Simulation summary

crystal; system; method; remark; surface formation energy [J m-2]
half-Heusler YNiSb; (100) face, non-spin-polarized; DFT (r2SCAN); may be polar; 1.3